| Compound | Space group | System | Method | Remark | ΔE_sub [eV] |
|---|---|---|---|---|---|
| Cr3Si | Pm-3n | Ga substituting for Si, 1 in 8 | DFT (PBEsol) | doubtful: it includes the strain energy of another functional's geometry | 1.27 |
| Sn2Ge3 | Cm, No. 8 | In-on-Ge substitution (In_Ge) (site 6 of 6), 1 in 18 | optB88-vdW | doubtful: it includes the strain energy of another functional's geometry | 0.37 |